Bi2F8Fe (space group C2/m) / r2SCAN meta-GGA / average electron effective mass: 1.33 m_0
distorted perovskite HfS3Sr(100) surface, film 10.6 angstroms in thickness / HSE06 hybrid DFT / EA: 4.13 eV
Y3GaAl3N7 (space group Cm) / HSE06 hybrid DFT / density ρ: 4.553 g cm⁻³ / nearest-neighbor distance averaged over all atoms: 1.978 angstrom / cell length a: 14.60 angstrom / lattice parameter b: 3.354 angstrom / lattice constant c: 8.185 angstrom / lattice angle β of the conventional cell: 110.3 degrees
CoInNi2Sb (space group P-6m2), Hg-for-In substitution (Hg_{In}), 1 of 6 replaced / HSE06 hybrid DFT (remark: doubtful: it includes the strain energy of another functional's geometry) / ΔE_sub: -1.20 eV